With HSE06 on r2SCAN geometries, we obtain for a Ga atom (bonded to 4 O; 3.21 Å from the defect) at an O vacancy (charge 0; the missing O was bonded to 2 In and 1 Ga; nearest metals In at 1.5 Å, In at 2.0 Å, Ga at 2.9 Å, Ga at 3.2 Å and In at 3.2 Å) in amorphous InGaZnO4 of low density (5.53 g/cm³) (remark: such values missed their lab check; a learned potential made the glass) a ⁷¹Ga quadrupole coupling C_Q (eQV_zz/h) of -12.6 MHz.